Formula  Symmetry  Case  Method  Remark  S (300 K, doping 1e+18 cm⁻³) [μV K⁻¹]  S (300 K, doping 1e+19 cm⁻³) [μV K⁻¹]  S (300 K, doping 1e+20 cm⁻³) [μV K⁻¹]  S (300 K, doping 1e+21 cm⁻³) [μV K⁻¹]
monoclinic Ba₃P₃N₇  No. 13  holes  HSE06 + SOC  -  650  452  256  79
tetragonal SmIrSi₃  No. 107  electrons  r2SCAN + SOC  The undoped crystal's own electrons and holes change the coefficient by 10 μV/K or more up to 10²¹ per cm³ at 300 K, up to 10²¹ at 600 K and up to 10²¹ at 900 K, and the second set's often at heavier doping and lower temperature too. Those values, of which some even have their sign reversed, hang on the overlap, and on giving electrons and holes the same relaxation time. In the DFT code and without spin-orbit coupling, HSE06 gives these bands no gap  2  2  2  0